Calculated properties

tin dioxide (100)/cesium lead fluoride (100) interface by r²SCAN+rVV10 => work of separation per unit area 0.528 J m⁻², minimum distance across the interface d<sub>min</sub> 2.05 angstrom, interface dipole barrier 1.95 eV
beryllium oxide (10-10)/barium aluminate (10-10) interface, coincidence cell 2 by r²SCAN+rVV10 => work of separation per unit area 1.77 J m⁻², minimum distance across the interface d<sub>min</sub> 1.62 angstrom, interface dipole barrier 2.33 eV
ZrSi<sub>2</sub>N<sub>4</sub> (space group #166) by r2SCAN meta-GGA => ΔE<sub>f</sub> -1.19 eV atom⁻¹
copper germanium telluride (121)/lithium antimonide (111) interface by r²SCAN+rVV10 => minimum distance across the interface d<sub>min</sub> 2.61 angstrom, interface dipole barrier 1.56 eV
R-3m BaSiF6(11-20) on Fm-3m Rb2PtCl6(111) by r²SCAN+rVV10 => work of separation per unit area 0.344 J m⁻², minimum distance across the interface d<sub>min</sub> 2.80 angstrom, interface dipole barrier 0.514 eV
Hf<sub>6</sub>CuSn<sub>2</sub> (space group #189) by r²SCAN+rVV10 => ΔE<sub>f</sub> -0.34 eV atom⁻¹
yttrium nitride (100)/terbium nitride (100) interface by r²SCAN+rVV10 => work of separation per unit area 2.68 J m⁻², minimum distance across the interface d<sub>min</sub> 2.44 angstrom, interface dipole barrier -0.0171 eV
YGe (111)/calcium oxide (100) interface by r²SCAN+rVV10 (remark: this method failed a lab check: work of separation) => work of separation per unit area 0.871 J m⁻²